Compound; System; Theory; Mean length of its Si-Si bonds to the surface (before the kick) [Å]; Si-Cl bond length within the group (before the kick) [Å]; net Bader charge on the group before the kick [e]
Si(111):H (1 H per top Si) after H → Cl exchange at 2.6 sites/nm²; recoil ejection of SiCl from the surface, kick along the outward normal to the group SiCl as a whole, which has 3 Si-Si bonds to the surface and whose Si lies 2.08 Å below the highest atom, 1.15 nm² cell at 0 K; r²SCAN; 2.35; 2.08; -0.30